First-principles data

[PW91] CoPdCu (P-3m1), biaxial ε∥ = -0.75%, (0001) plane: magnetization M = 0.62 μ_B/atom
[HSE06@PBE] 6H-zinc(II) sulfide (P6_3mc), uniaxial strain ∥ [0001]: -4.5%: calculated energy band gap = 3.10 eV [expt.: unstrained ZnS (6H, P63mc): band gap = 3.84 eV]
[rigid-ion Morse (force field)] SnSiO4 (I41/a): volume per atom = 10.1 Å^3/atom
[DFT-PBE] Hf3Ta2 (P3m1): average DOS within approximately ±0.2 eV of the Fermi level = 1.339 states/eV per atom
[DFT (r2SCAN)] ordered PbZr0.5Hf0.5O3 (Pmm2), at the lattice parameters of Pb2ZrTiO6: calculated energy band gap = 2.63 eV
[DFT-PBE] LiBiZrTiO6 (Cm): formation energy per atom = -2.49 eV atom⁻¹
[DFT-PBEsol] Mg3Cd4SeTe6 (Cm): unit cell dimension a = 14.98 Å, length of lattice vector b = 4.530 Å, lattice parameter c = 13.54 Å, density = 4.966 g/cm^3, average nearest-neighbor distance = 2.735 Å, β (conventional cell) = 95.69 degrees
[DFT-PBEsol] Pb3GeSn2 (I-4m2), under 3 GPa pressure: unit cell dimension a = 4.542 Å, lattice parameter c = 19.32 Å, density = 7.763 g/cm^3, average nearest-neighbor distance = 2.764 Å, average distance from the Pb site to its 4 nearest neighbors = 2.785 Å
[DFT-PBE] ordered Mg0.75Zn0.25O (Pm-3m), biaxial ε∥ = -0.8%, (001) plane: static εr = 13.5
[DFT (LDA)] Al2Ru (Fm-3m), on the lattice of Al2Cu (remark: without LO-TO splitting): highest phonon wavenumber at q = 0 (without LO–TO splitting) = 360 cm-1
[HSE06@PBE] MgGeO2 (C2/m): calculated energy band gap = 3.44 eV
[DFT-PBEsol] rhombohedral perovskite AlLaO3, at the lattice parameters of AlInO3: average electron effective mass = 0.49 m_e
[DFT (r2SCAN)] ordered Ba0.5Ca0.5TiO3 (Amm2), -1.5% (001) biaxial strain, out-of-plane dimension fixed: directionally averaged hole effective mass (harmonic mean) = 1.269 m_e, E_strain = 8.051 meV atom⁻¹, ⟨σ∥⟩ (tension positive) = -6.766 GPa
[DFT-PBE] Nb3Co4Si7 (Cmcm): magnetization M = 0.00 μ_B/atom
[optB86b-vdW] TiCo (Pm-3m): magnetization M = 0.35 μ_B/atom
[PBEsol+U] CoZnTe2 (P-4m2), +3% (001) biaxial strain, out-of-plane dimension fixed: highest spin moment of any atom = 2.368 μB